First-principles data

Crystal & Functional & Remark & Result \\
\hline
Cl on O's site in amorphous Ga-Zn oxide (Ga:Zn = 1:2) & r2SCAN & a learned potential made the glass; not checked against measurements & standard deviation over sites of the reaction energy of filling the O vacancy (from ½Cl2, charge 0 when empty and +1 when filled, Fermi level at the conduction band minimum) 0.15 eV; standard deviation over sites of the reaction energy of filling the O vacancy (from ½Cl2, charge +2 when empty and +1 when filled, Fermi level at the conduction band minimum) 0.36 eV \\
Cl on O's site in amorphous In-Ga oxide (In:Ga = 1:5) & HSE06 (relaxed in HSE06) & a learned potential made the glass; not checked against measurements; the sites that gave a value needn't be typical & standard deviation over sites of the reaction energy of filling the O vacancy (from ½Cl2, charge +2 when empty and +1 when filled, Fermi level at the conduction band minimum) 0.71 eV \\
substitutional chlorine impurity (Cl_O) in an amorphous oxide of In and Ga in the atomic ratio 3:1 & HSE06 & a learned potential made the glass; not checked against measurements; the sites that gave a value needn't be typical & standard deviation over sites of the reaction energy of filling the O vacancy (from ½Cl2, charge 0 when empty and +1 when filled, Fermi level at the conduction band minimum) 0.39 eV \\